| Formula | Space group | Theory | Remark | Maximum zone-center phonon frequency (no LO-TO splitting) [cm⁻¹] |
|---|---|---|---|---|
| orthorhombic GaIn2SbAs2 | Imm2 | r²SCAN | without LO-TO splitting | 245 |